DFT-r2SCAN predicts that an O atom (bonded to 1 Ga and 2 Zn; 3.58 Å from the defect) at interstitial H (charge -1; as H on metal; nearest metals Ga at 1.7 Å, Zn at 1.7 Å, Zn at 2.7 Å, Ga at 3.3 Å and Ga at 3.3 Å) in amorphous-phase InGaZnO$_{4}$ (remark: not checked against measurements; a learned potential made the glass; usually not the lowest form at this charge; includes a lasting rearrangement of the glass; without the cell's charged background, about 0.2 eV higher per unit of positive charge; with the core hole its sign may differ) has an initial-state O 1s core-level binding energy shift relative to the O average in the defect-free film of -0.22 eV and an initial-state chemical shift of the O 1s XPS binding energy from the same atom's defect-free value of -0.04 eV.
DFT-r2SCAN gives an O atom (bonded to 3 Ga; 3.52 Å from the defect) at an O vacancy holding one H (charge -1; as H on metal; the missing O was bonded to 2 Ga and 1 Zn; nearest metals Ga at 1.3 Å, Ga at 1.7 Å, Zn at 2.1 Å, Ga at 3.0 Å and Ga at 3.5 Å) in amorphous In-Ga-Zn-O (In:Ga:Zn = 1:4:1) (remark: not checked against measurements; a learned potential made the glass; metals trap two of the electrons, and in HSE06 such forms are almost never as stable as charge +1; without the cell's charged background, about 0.2 eV higher per unit of positive charge; with the core hole its sign may differ) an initial-state O 1s core-level binding energy shift relative to the O average in the defect-free film of 0.46 eV and an initial-state chemical shift of the O 1s XPS binding energy from the same atom's defect-free value of 0.00 eV.
DFT-r2SCAN gives an O atom (bonded to 2 In and 2 Ga; 3.54 Å from the defect) at interstitial H (charge -1; as a hydroxyl; nearest metals Ga at 2.4 Å, Ga at 2.6 Å, Ga at 2.6 Å, In at 2.7 Å and In at 3.4 Å) in amorphous indium-gallium oxide (1:1 In:Ga) (remark: not checked against measurements; a learned potential made the glass; metals trap two of the electrons, and in HSE06 such forms are almost never as stable as charge +1; without the cell's charged background, about 0.2 eV higher per unit of positive charge; with the core hole its sign may differ) an initial-state O 1s core-level binding energy shift relative to the O average in the defect-free film of 0.24 eV and an initial-state chemical shift of the O 1s XPS binding energy from the same atom's defect-free value of 0.07 eV.